Computed values

Task: estimate the detailed balance with unit sticking on r2SCAN+rVV10//rev-vdW-DF2 result for CH2CHCHO adsorbed on Ru(0001) (remark: the same calculation in rev-vdW-DF2 missed its lab check on binding energies).
Answer: log10 k$_{des}$ (s⁻¹) at 200 °C -12.0, log10 k$_{des}$ (s⁻¹) at 300 °C -6.7 and log10 k$_{des}$ (s⁻¹) at 400 °C -3.1

Q: What does detailed balance with unit sticking on RPBE//rev-vdW-DF2 give for NH$_3$/Mo(110) (remark: the same calculation in rev-vdW-DF2 missed its lab check on binding energies)?
A: The log10 k$_{des}$ (s⁻¹) at 200 °C is 9.1, the log10 k$_{des}$ (s⁻¹) at 300 °C is 10.2 and the log10 k$_{des}$ (s⁻¹) at 400 °C is 10.8.

Q: What does detailed balance with unit sticking on rev-vdW-DF2 give for Al(CH$_3$CH(CH$_2$)CH$_3$)2Br on Al-terminated Al$_3$Ti(110) (remark: this method missed its lab check on binding energies; some starts fell apart, so it may be short-lived)?
A: The log10 k$_{des}$ (s⁻¹) at 200 °C is 4.6, the log10 k$_{des}$ (s⁻¹) at 300 °C is 7.0 and the log10 k$_{des}$ (s⁻¹) at 400 °C is 8.7.

Q: What does detailed balance with unit sticking on optB88-vdW//rev-vdW-DF2 give for N$_2$ on the Si/Ti-terminated C54 TiSi$_2$(131) surface (a < b < c setting) (remark: the same calculation in rev-vdW-DF2 missed its lab check on binding energies)?
A: The log10 k$_{des}$ (s⁻¹) at 200 °C is 8.0, the log10 k$_{des}$ (s⁻¹) at 300 °C is 9.4 and the log10 k$_{des}$ (s⁻¹) at 400 °C is 10.4.

Q: What does detailed balance with unit sticking on optB88-vdW//rev-vdW-DF2 give for SiBr$_2$ on Si-terminated hexagonal MoSi$_2$(10$\bar{1}$1) (remark: the same calculation in rev-vdW-DF2 missed its lab check on binding energies; some starts fell apart, so it may be short-lived)?
A: The log10 k$_{des}$ (s⁻¹) at 200 °C is -7.8, the log10 k$_{des}$ (s⁻¹) at 300 °C is -3.5 and the log10 k$_{des}$ (s⁻¹) at 400 °C is -0.5.

Q: What does detailed balance with unit sticking on optB88-vdW//rev-vdW-DF2 give for BH3 adsorbed on Cu(111) (remark: the same calculation in rev-vdW-DF2 missed its lab check on binding energies)?
A: The log10 k$_{des}$ (s⁻¹) at 200 °C is 3.0, the log10 k$_{des}$ (s⁻¹) at 300 °C is 5.3 and the log10 k$_{des}$ (s⁻¹) at 400 °C is 6.8.

Q: What does detailed balance with unit sticking on rev-vdW-DF2 give for CH3CCH adsorbed on Al/Co-terminated CoAl(110) (remark: this method missed its lab check on binding energies)?
A: The log10 k$_{des}$ (s⁻¹) at 200 °C is -12.9, the log10 k$_{des}$ (s⁻¹) at 300 °C is -7.6 and the log10 k$_{des}$ (s⁻¹) at 400 °C is -3.9.

Q: What does detailed balance with unit sticking on optB88-vdW//rev-vdW-DF2 give for adsorbed CH$_3$F on β-phase Mo$_2$N(001) with a mixed Mo–N termination (remark: the same calculation in rev-vdW-DF2 missed its lab check on binding energies)?
A: The log10 k$_{des}$ (s⁻¹) at 200 °C is 9.9, the log10 k$_{des}$ (s⁻¹) at 300 °C is 10.7 and the log10 k$_{des}$ (s⁻¹) at 400 °C is 11.3.

Task: estimate the detailed balance with unit sticking on rev-vdW-DF2 result for SiH3N(CH3)2 adsorbed on Si-terminated NiSi2(111) (remark: this method missed its lab check on binding energies).
Answer: log10 k$_{des}$ (s⁻¹) at 200 °C 9.1, log10 k$_{des}$ (s⁻¹) at 300 °C 10.6 and log10 k$_{des}$ (s⁻¹) at 400 °C 11.6

Q: What does detailed balance with unit sticking on optB88-vdW//rev-vdW-DF2 give for Ir(hfac)(CO)2 adsorbed on Ir(211) (hfac: hexafluoroacetylacetonate) (remark: the same calculation in rev-vdW-DF2 missed its lab check on binding energies; some starts fell apart, so it may be short-lived)?
A: The log10 k$_{des}$ (s⁻¹) at 200 °C is -25.7, the log10 k$_{des}$ (s⁻¹) at 300 °C is -18.0 and the log10 k$_{des}$ (s⁻¹) at 400 °C is -12.7.

Q: What does detailed balance with unit sticking on rev-vdW-DF2 give for ZnCl2 adsorbed on Rh(111) (remark: this method missed its lab check on binding energies; some starts fell apart, so it may be short-lived)?
A: The log10 k$_{des}$ (s⁻¹) at 200 °C is -3.7, the log10 k$_{des}$ (s⁻¹) at 300 °C is -0.4 and the log10 k$_{des}$ (s⁻¹) at 400 °C is 1.9.

Task: estimate the detailed balance with unit sticking on RPBE//rev-vdW-DF2 result for AlCpCl2 adsorbed on Al-terminated γ-TiAl(110) (remark: the same calculation in rev-vdW-DF2 missed its lab check on binding energies).
Answer: log10 k$_{des}$ (s⁻¹) at 200 °C 9.4, log10 k$_{des}$ (s⁻¹) at 300 °C 10.8 and log10 k$_{des}$ (s⁻¹) at 400 °C 11.7

Q: What does detailed balance with unit sticking on rev-vdW-DF2 give for the NH$_3$ adsorbate on a Ni/Si-terminated NiSi(010) slab (bulk axes b < a < c) (remark: this method missed its lab check on binding energies)?
A: The log10 k$_{des}$ (s⁻¹) at 200 °C is 5.1, the log10 k$_{des}$ (s⁻¹) at 300 °C is 7.0 and the log10 k$_{des}$ (s⁻¹) at 400 °C is 8.2.

Task: estimate the detailed balance with unit sticking on r2SCAN+rVV10//rev-vdW-DF2 result for AlH2(Me-amd) adsorbed on Al/Ir-terminated IrAl(110) (Me-amd: N,N'-dimethylacetamidinate) (remark: the same calculation in rev-vdW-DF2 missed its lab check on binding energies; a bond is so stretched that an adsorbate may be little more than its pieces).
Answer: log10 k$_{des}$ (s⁻¹) at 200 °C -29.8, log10 k$_{des}$ (s⁻¹) at 300 °C -21.6 and log10 k$_{des}$ (s⁻¹) at 400 °C -15.8

Q: What does detailed balance with unit sticking on r2SCAN+rVV10//rev-vdW-DF2 give for CH$_3$CH(CH$_3$)CH$_3$(ads) on nitrogen-terminated ε-TaN(10$\bar{1}$1) (remark: the same calculation in rev-vdW-DF2 missed its lab check on binding energies)?
A: The log10 k$_{des}$ (s⁻¹) at 200 °C is 7.7, the log10 k$_{des}$ (s⁻¹) at 300 °C is 9.1 and the log10 k$_{des}$ (s⁻¹) at 400 °C is 10.1.

Q: What does detailed balance with unit sticking on RPBE//rev-vdW-DF2 give for TaBr3 adsorbed on Al-terminated Al3Ta(110) (remark: the same calculation in rev-vdW-DF2 missed its lab check on binding energies)?
A: The log10 k$_{des}$ (s⁻¹) at 200 °C is -11.8, the log10 k$_{des}$ (s⁻¹) at 300 °C is -6.5 and the log10 k$_{des}$ (s⁻¹) at 400 °C is -2.9.